{"compound": "SnSi3Ge4C8", "space_group": "Fmm2", "method": "PET-OMat-S (machine-learned potential)", "polycrystalline longitudinal elastic wave velocity vl [km s⁻¹]": 8.435, "shear sound speed (polycrystalline) [km s⁻¹]": 5.313, "Debye temperature derived from elastic moduli [K]": 760.9}
{"compound": "AuCu2Sn3", "space_group": "R-3c", "system": "neutral Sn monovacancy (VSn), 24-atom cell", "method": "r2SCAN+SOC", "density of states within about 0.4 eV of the Fermi energy [states/eV per atom]": 0.347}
{"compound": "BeCd4Se4S", "space_group": "I-4", "method": "PET-OMAD-S+D3(BJ) (machine-learned potential)", "ΔEf [eV per atom]": -0.57}
{"compound": "CaYPt2", "space_group": "Fm-3m", "method": "MGGAC", "density of states within about 0.4 eV of the Fermi energy [states/eV per atom]": 0.423}
{"compound": "EuIrAl4Si2", "space_group": "P4/mmm", "system": "Rh-for-Ir substitution (RhIr), 1 in 4", "method": "GGA-PBEsol", "substitutional energy [eV]": 0.07}
{"compound": "Y2NiIn", "space_group": "P4/mmm", "system": "(110) slab, 4.8 Å film", "method": "LDA", "WF [eV]": 3.39}
{"compound": "Hf2TiCrC4", "space_group": "C2/m", "system": "(010) slab, 7.8 Å film", "method": "GGA-PBEsol", "WF [eV]": 3.50}
{"compound": "CdSiP2", "space_group": "I-42d", "system": "V substituting for Cd, 1 in 10", "method": "r²SCAN", "substitutional energy [eV]": 0.50}
{"compound": "TaMoCN", "space_group": "P-3m1", "method": "r²SCAN", "reflectance at 589 nm [%]": 54.73, "refractive index at 589 nm": 3.484, "extinction coefficient at 589 nm": 3.268, "refractive index at 193 nm": 2.071, "extinction coefficient at 193 nm": 1.877}
{"compound": "Sc4Zn3Si", "space_group": "R-3m", "system": "neutral Si antisite on the Zn site (SiZn) (next to 8 Sc and 6 Zn), 32-atom cell, from the pure elements", "method": "TM", "remark": "doubtful: it includes the strain energy of another functional's geometry", "defect formation enthalpy ΔHf [eV]": -0.76}
{"compound": "Mg2Zn3S5", "space_group": "Imm2", "system": "Se substituting for S (next to 3 Mg and 1 Zn), 1 in 15", "method": "r²SCAN", "a [Å]": 3.892, "b-axis lattice constant [Å]": 19.60, "c-axis lattice parameter [Å]": 5.499, "average bond length at the dopant site (4 nearest neighbors) [Å]": 2.502, "change in cell volume per atom [%]": 0.976}
{"compound": "BaZnOS", "space_group": "P3m1", "system": "(11-20) surface, 6.0 Å film", "method": "HSE", "mean nearest-neighbour distance [Å]": 2.130, "film thickness t from the outermost nuclear positions [Å]": 4.174, "shortest interatomic contact [Å]": 1.838}
{"compound": "LaCoC", "space_group": "P21/c", "method": "LDA", "density of states within about 0.4 eV of the Fermi energy [states/eV per atom]": 0.544}
{"compound": "Li2CdSb", "space_group": "Fm-3m", "system": "(110) surface, 7.1 Å film", "method": "MS-PBEl", "remark": "doubtful: it includes the strain energy of another functional's geometry", "surface energy [J/m2]": 0.44}
{"compound": "Ti4SnBiN2", "space_group": "P-6m2", "method": "LDA", "density of states within about 0.2 eV of the Fermi energy [states/eV per atom]": 0.621}
{"compound": "Ti2GaC", "space_group": "R-3m", "system": "(11-20) surface, 7.6 Å film", "method": "r²SCAN", "WF [eV]": 3.24}